Computed values

* (Be, H) co-doped anatase TiO$_{2}$ (1 Be_Ti + 2 H_i in 8 f.u.), lowest-energy configuration found, zero stress, space group P1: r2SCAN+rVV10 (remark: not checked against measurements) mean bond length of Ti 1.936 Å, shortest bond of Ti 1.834 Å, effective coordination number of Ti 5.6, largest displacement of Ti from its ideal site 0.24 Å, mean bond length of Be 1.658 Å, shortest bond of Be 1.584 Å
* entrance-channel complex of the gas-phase AlH(CH$_{3}$)$_{2}$ + Zn(C$_{2}$H$_{5}$)$_{2}$ → Al(C$_{2}$H$_{5}$)(CH$_{3}$)$_{2}$ + ZnH(C$_{2}$H$_{5}$) exchange reaction, singlet state: PBE0-D3(BJ)//ωB97X-D3(BJ) (remark: not checked against measurements) enthalpy at 298 K relative to the separated reactants -45.2 kJ/mol
* one Cr atom on free-standing monolayer h-BN with a 21.8° tilt boundary of pentagons and heptagons, with B-B bonds, where it lands from below: r2SCAN+rVV10 Bader charge of Cr 0.27 e, Hirshfeld moment of Cr 5.35 μB, net spin moment 6 μB, shortest Cr-B distance 2.51 Å
* Co monomer at a close-packed step on Cu(100): transition-state theory on RPBE with r2SCAN+rVV10's prefactor (remark: the same calculation in r2SCAN+rVV10 missed its lab check on barriers) rate per path of descending the step by a hop (25 °C) 0.018 s⁻¹, rate per path of descending the step by a hop (100 °C) 14 s⁻¹, rate per path of descending the step by a hop (250 °C) 27000 s⁻¹, rate per path of descending the step by a hop (400 °C) 1.8e+06 s⁻¹
* gas-phase reaction NiCl2(PMe3)2 → NiCl2(PMe3) + PMe3: PBE0-D3(BJ) (remark: this method missed its lab check; a ground state's spin is unsure) bond dissociation enthalpy at 298 K 131.7 kJ/mol, reaction entropy at 298 K and 1 bar 214 J/(mol K)
* amorphous Si$_{3}$N$_{4}$ with 4.3 NH$_{2}$ and 4.3 NH per 100 Å² of surface, reaction Mo(NtBu)2(NMe2)2 → MoC12H30N4* (in which the surface's N-Si bond parts; Mo(NtBu)2(NMe2)2 = bis(tert-butylimido)bis(dimethylamido)molybdenum), 2.33 nm² surface unit cell: optB88-vdW//r2SCAN+rVV10 (remark: r2SCAN+rVV10 missed its lab check on barriers; its edge-sharing tetrahedra may be unusually reactive; one patch of a glass that a learned potential made; the slab has a lower form) activation barrier (from the adsorbed state) 1.37 eV, transition-state energy (relative to the separated reactants) 0.07 eV
* amorphous In-Ga-Zn oxide (In:Ga:Zn = 4:2:3), O atom (bonded to 1 In and 3 Zn at 1.96 to 2.18 Å), defect-free, quenched sample 6: r2SCAN with semicore states (remark: such values missed their lab check; a learned potential made the glass) quadrupole coupling C_Q of ¹⁷O 1.33 MHz
* wurtzite AlN with Mg on 12.5% of the cation sites and compensating vacancies on 4.17% of the N sites, stress-free, one quasi-random Al42Mg6N46 cell, single domain: r2SCAN+rVV10 clamped-ion piezoelectric constant e33 -0.32 C/m², internal-strain part of the piezoelectric constant e33 2.04 C/m², clamped-ion elastic constant C33 417 GPa